Computed values

Crystal	Case	Method	Remark	Quadrupole coupling C_Q of ¹⁷O [MHz]
amorphous In-Ga-Zn-O (In:Ga:Zn = 2:1:3)	O atom (bonded to 2 In, 1 Ga and 1 Zn; to 2 In and 1 Ga without the defect; 2.52 Å from the defect) at an O vacancy holding one H (charge -1; as H on metal; the missing O was bonded to 2 In and 2 Zn; nearest metals Zn at 1.7 Å, In at 1.8 Å, Zn at 2.0 Å, In at 2.4 Å and In at 3.5 Å)	HSE06 on r²SCAN geometries	such values missed their lab check; a learned potential made the glass; it may ionize in a larger cell; metals trap two of the electrons, and in HSE06 such forms are almost never as stable as charge +1	-4.34